Calculated properties

- MnCoP4 in P2/m: TM density of electronic states g(E) within roughly 0.2 eV on either side of the Fermi level 0.203 states/eV per atom, spin polarisation in the vicinity of the Fermi level -36.30 %, largest local spin magnetic moment μ_spin 0.572 μ_B
- ZrNi2Sn in Fm-3m, on the lattice of NbNi2Sn: LAK density of electronic states g(E) within roughly 0.2 eV on either side of the Fermi level 0.536 states/eV per atom, average Fermi velocity 3.780 10⁵ m/s, largest local spin magnetic moment μ_spin 0.000 μ_B
- CdNi4Sc in F-43m, cubic: HSE06 hybrid DFT density of electronic states g(E) within roughly 0.2 eV on either side of the Fermi level 0.412 states/eV per atom
- Ga3AsS2 in Immm, orthorhombic: revTPSS density of electronic states g(E) within roughly 0.2 eV on either side of the Fermi level 0.256 states/eV per atom
- Y2Co2In in Immm: PBEsol+SOC density of electronic states g(E) within roughly 0.2 eV on either side of the Fermi level 0.854 states/eV per atom, largest local spin magnetic moment μ_spin 0.319 μ_B, largest single-atom μ_orb (magnitude) 0.018 μ_B
- Ir2MoTi3 in Cmmm, orthorhombic, under biaxial strain of +0.5% in the (001) plane: OFR2 density of electronic states g(E) within roughly 0.2 eV on either side of the Fermi level 0.402 states/eV per atom, strain-induced change in total energy 0.541 meV/atom, average in-plane stress (tensile positive) 1.671 GPa
- Co5Fe4 in I4/mmm, tetragonal, at the lattice parameters of Fe4Pd5: r2SCAN meta-GGA density of electronic states g(E) within roughly 0.2 eV on either side of the Fermi level 0.809 states/eV per atom, spin polarisation in the vicinity of the Fermi level -62.39 %, largest local spin magnetic moment μ_spin 3.206 μ_B
- ZnIrCu2 in P4/mmm, tetragonal: AM05 density of electronic states g(E) within roughly 0.2 eV on either side of the Fermi level 0.487 states/eV per atom, average Fermi velocity 5.085 10⁵ m/s
- CoIrRuNb in Pmmm, orthorhombic, under biaxial strain of +0.8% in the (001) plane: PBEsol+SOC density of electronic states g(E) within roughly 0.2 eV on either side of the Fermi level 0.864 states/eV per atom, average Fermi velocity 3.947 10⁵ m/s
- Si3C in Pmn21, -1.5% biaxial strain in the (100) plane: DFT (PBEsol) density of electronic states g(E) within roughly 0.2 eV on either side of the Fermi level 0.084 states/eV per atom, strain-induced change in total energy 5.837 meV/atom, average in-plane stress (tensile positive) -4.671 GPa
- InRh2NiC in P4/mmm, on the lattice of MgRh2NiC: DFT-LDA density of electronic states g(E) within roughly 0.2 eV on either side of the Fermi level 0.682 states/eV per atom, largest local spin magnetic moment μ_spin 0.000 μ_B
- Nb3Co2Al3 in P-62m, on the lattice of Nb3Co2In3: r2SCAN meta-GGA density of electronic states g(E) within roughly 0.2 eV on either side of the Fermi level 0.386 states/eV per atom, spin polarisation in the vicinity of the Fermi level 7.46 %, largest local spin magnetic moment μ_spin 1.300 μ_B
- niobium metal in Fddd, orthorhombic, under biaxial strain of +1.5% in the (010) plane: WC density of electronic states g(E) within roughly 0.2 eV on either side of the Fermi level 1.104 states/eV per atom, average Fermi velocity 5.513 10⁵ m/s
- Ag2Si in P4/nmm, tetragonal: DFT (PBEsol) density of electronic states g(E) within roughly 0.2 eV on either side of the Fermi level 0.396 states/eV per atom
- 2H-tantalum diselenide, uniaxial [1-100] strain of -0.8%: r2SCAN+D3(BJ) density of electronic states g(E) within roughly 0.2 eV on either side of the Fermi level 0.778 states/eV per atom, strain-induced change in total energy 0.639 meV/atom, applied uniaxial stress (σ > 0 for tension) -1.180 GPa
- PtSr2P in Amm2, orthorhombic: HSE06 hybrid DFT density of electronic states g(E) within roughly 0.2 eV on either side of the Fermi level 0.512 states/eV per atom, average Fermi velocity 3.528 10⁵ m/s, shear modulus (VRH average) 25.83 GPa, VRH Young's modulus 66.49 GPa, isotropic Poisson ratio (VRH) 0.287, longitudinal sound velocity vl (polycrystalline) 3.712 km s⁻¹
- InNi2Zn in P4/mmm, tetragonal: rMS-RPBEl density of electronic states g(E) within roughly 0.2 eV on either side of the Fermi level 0.543 states/eV per atom, average Fermi velocity 4.812 10⁵ m/s
- Ta5Sc in Cmmm, orthorhombic, at the lattice parameters of ScMo5: rSCAN density of electronic states g(E) within roughly 0.2 eV on either side of the Fermi level 1.322 states/eV per atom
- Zr4NiCu3 in P4/mmm: DFT (PBEsol) density of electronic states g(E) within roughly 0.2 eV on either side of the Fermi level 1.214 states/eV per atom
- Hf2ZrGa3 in Cmmm, +2.25% biaxial strain in the (001) plane, other dimensions held: DFT (PBEsol) density of electronic states g(E) within roughly 0.2 eV on either side of the Fermi level 0.701 states/eV per atom, strain-induced change in total energy 14.66 meV/atom, average in-plane stress (tensile positive) 5.557 GPa
- CuBaAs in P-6m2, hexagonal, at the lattice parameters of BaCuP: DFT (PBEsol) density of electronic states g(E) within roughly 0.2 eV on either side of the Fermi level 0.367 states/eV per atom, average Fermi velocity 2.175 10⁵ m/s
- V6C3N in R3, rhombohedral, at the lattice parameters of Ta6C3N: DFT-LDA density of electronic states g(E) within roughly 0.2 eV on either side of the Fermi level 0.894 states/eV per atom
- ZnCu2V in P4/mmm, tetragonal: DFT-LDA density of electronic states g(E) within roughly 0.2 eV on either side of the Fermi level 0.711 states/eV per atom, average Fermi velocity 4.326 10⁵ m/s
- YAl2Sr in Fm-3m, cubic: rMS-RPBEl density of electronic states g(E) within roughly 0.2 eV on either side of the Fermi level 0.560 states/eV per atom, average Fermi velocity 5.560 10⁵ m/s
- MoCu3 in Pmmn, on the lattice of MoNi3: HISS density of electronic states g(E) within roughly 0.2 eV on either side of the Fermi level 0.389 states/eV per atom
- CuScSi in P-62m, hexagonal: r2SCAN meta-GGA density of electronic states g(E) within roughly 0.2 eV on either side of the Fermi level 0.169 states/eV per atom
- CuRh2 in I4/mmm, tetragonal: r2SCAN meta-GGA density of electronic states g(E) within roughly 0.2 eV on either side of the Fermi level 1.359 states/eV per atom, average Fermi velocity 3.311 10⁵ m/s, intraband plasma frequency ωp (isotropic average) 6.263 eV, basal-plane Drude plasma energy ħω_p 6.250 eV, intraband plasma frequency ωp (E ∥ c) 6.287 eV, ρ × λ (directional average) 5.303 10⁻¹⁶ Ω m²
- Ta3Zr5 in P4/mmm: HSE06 hybrid DFT (remark: doubtful: it relaxed to a cell whose proportions differ from the given one's by over 8%) density of electronic states g(E) within roughly 0.2 eV on either side of the Fermi level 1.166 states/eV per atom
- GaCdPt2 in P4/mmm, tetragonal: HSE06 hybrid DFT density of electronic states g(E) within roughly 0.2 eV on either side of the Fermi level 0.218 states/eV per atom
- MnCoNiTl in F-43m, on the lattice of MnCoNiSn: DFT (PBEsol) density of electronic states g(E) within roughly 0.2 eV on either side of the Fermi level 0.502 states/eV per atom, average Fermi velocity 4.362 10⁵ m/s, spin polarisation in the vicinity of the Fermi level -9.76 %, largest local spin magnetic moment μ_spin 3.362 μ_B
- ScYB4 in P6/mmm, hexagonal: r2SCAN meta-GGA density of electronic states g(E) within roughly 0.2 eV on either side of the Fermi level 0.287 states/eV per atom, intraband plasma frequency ωp (isotropic average) 5.296 eV, basal-plane Drude plasma energy ħω_p 5.450 eV, intraband plasma frequency ωp (E ∥ c) 4.973 eV, ρ × λ (directional average) 11.40 10⁻¹⁶ Ω m², resistivity–mean free path product in the basal plane 10.58 10⁻¹⁶ Ω m²
- CaNiGeH in P4/nmm: DFT (PBEsol) density of electronic states g(E) within roughly 0.2 eV on either side of the Fermi level 0.361 states/eV per atom